DFT results

one-shot HSE06 on r²SCAN+rVV10 orbitals and geometries predicts that a free-standing (-111) film of 6 cation layers cut from monoclinic (P21/c) HfO2 (with 2 H2O taken up on each face, doped with 2 La for Hf and 1 O vacancy per 44 Å² cell, dopants in the outermost cation layer) (remark: the same calculation in r2SCAN+rVV10 missed its lab check; includes a lasting rearrangement of the host) has a segregation energy E_seg relative to the centre of the film (negative if favourable) of -1.250 eV per La.